DFT results

optB88-vdW//r2SCAN+rVV10 predicts that the reaction Co(CO)3(NO) → O* + C3CoNO3* on bare (100) face of TiN (surface cell area 1.16 nm²) (remark: r2SCAN+rVV10 missed its lab check on barriers; its electronic state is in doubt; other bonds change too) has an E_TS relative to the separated reactants of -1.65 eV.
transition-state theory on rev-vdW-DF2//r2SCAN+rVV10 gives the reaction Si-H* + RuCp2 → Si-Ru(C5H5)* + CpH (RuCp2 = bis(cyclopentadienyl)ruthenium) on alpha-cristobalite SiO2(101) with 4.9 surface Si-H sites/nm² (1.63 nm² slab cell, gas phase at 10 Pa) (remark: this method missed its lab check on sticking probabilities) an Arrhenius parameter E_a for the rate constant from the adsorbed state at 250 °C of 2.28 eV, a log10 of the forward rate constant from the adsorbed state (s⁻¹) at 250 °C of -8.5, a log k_b (base 10, backward reaction, s⁻¹) at 250 °C of 11.7 and a base-10 logarithm of the reactive sticking coefficient, 250 °C of -22.3.
transition-state theory on rev-vdW-DF2//r2SCAN+rVV10 predicts that the reaction [C6H6N]* + LaCp3 → C5H5* + [C6H6N]La(C5H5)2 (LaCp3 = tris(cyclopentadienyl)lanthanum) at a full inhibitor layer of aniline (bound by aniline + OH* → C6H6N* + H2O; 4.2 per nm²) on non-crystalline HfO2 with 6.7 surface OH groups per square nanometer (1.19 nm² slab cell, gas phase at 10 Pa) (remark: not checked against measurements; from a constrained structure, not a true saddle; one patch of a glass that a learned potential made; the constraint may raise the top; with estimated vibrations) has a log10 of the site-normalised net rate (s⁻¹) at 150 °C, parallel reactions not considered of -20.6, a log10 of the site-normalised net rate (s⁻¹) at 250 °C, parallel reactions not considered of -17.1 and a log10 of the site-normalised net rate (s⁻¹) at 350 °C, parallel reactions not considered of -14.7.
transition-state theory on r2SCAN+rVV10 predicts that the reaction Ru(EtCp)2 → C14H17Ru* + H* (by C-H scission; Ru(EtCp)2 = bis(ethylcyclopentadienyl)ruthenium) at a full inhibitor layer of aniline (bound by aniline → C6H6N* + ½ H2; 3.3 per nm²) on bare Ru(10-10) (0.92 nm² cell, gas at 10 Pa) (remark: not checked against measurements; crowded by its periodic images; r2SCAN+rVV10's magnetism here may be an artefact; the inhibitors move aside, over an unknown barrier; with estimated vibrations) has an Arrhenius parameter E_a for the rate constant from the adsorbed state at 250 °C of 2.04 eV, a log10 of the pre-exponential factor for the reaction from the adsorbed state in s⁻¹ at 250 °C of 13.6 and a log10 of the forward rate constant from the adsorbed state (s⁻¹) at 250 °C of -6.0.
r2SCAN+rVV10 gives dicarbonyl(methylcyclopentadienyl)(nitrosyl)molybdenum adsorbed on a full inhibitor layer of aniline (bound by aniline → C6H6N* + ½ H2; 2.7 per nm²) on clean W(110) (surface cell area 1.48 nm²) a shortest distance from the molecule's H to an inhibitor's C of 2.58 Å, a height of the precursor's Mo relative to the undisturbed layer's topmost non-H atom of 1.2 Å and an adsorbate net charge from Bader analysis of -0.04 e.
r2SCAN+rVV10 predicts that the reaction MoO2Cl2 → MoO2Cl* + Cl* at a full inhibitor layer of benzoic acid (bound by PhCOOH → C7H5O2* + ½ H2; 2.0 per nm²), less one molecule per cell, on clean Mo(110) (surface cell area 1.54 nm²) (remark: not checked against measurements) has a ΔE_rxn (separated reactants → adsorbed products) of -5.65 eV.
transition-state theory on optB88-vdW//r2SCAN+rVV10 gives the reaction MoCl5 → MoCl4* + Cl* at a full inhibitor layer of aniline (bound by aniline → C6H6N* + ½ H2; 3.9 per nm²) on clean Cu(100) (1.01 nm² slab cell, gas phase at 10 Pa) (remark: not checked against measurements; from a constrained structure, not a true saddle; the inhibitors move aside, over an unknown barrier; the top may be a constrained point on the way into the layer; with estimated vibrations) a log k_b (base 10, backward reaction, s⁻¹) at 400 °C of -0.6.